formula & system & functional & remark & largest harmonic vibrational wavenumber with only the defect atoms free to move [1/cm] & Bader charge on that F atom [e] \\
\hline
F_i in a melt-quenched a-InGaZnO$_4$ model, dT/dt = -3 K/ps during the quench & charge -1, as a fluoride ion, with F bonded to Ga at 2.00 Å, Zn at 2.13 Å, In at 2.30 Å & r²SCAN & a learned potential made the glass & 374 & -0.80 \\